At the ωB97X-D3(BJ) level, gaseous HfF4(NCMe)⁻ (doublet, anion of: (acetonitrile)tetrafluorohafnium) shows a maximum F-Hf-N angle of 123 degrees.